Crystal; Space group; Theory; Volume per atom [A^3/atom]
InAl2P2As; I-4m2; DFT-LDA; 22
Pd₂Tl₃; P3̄m1; HSE; 22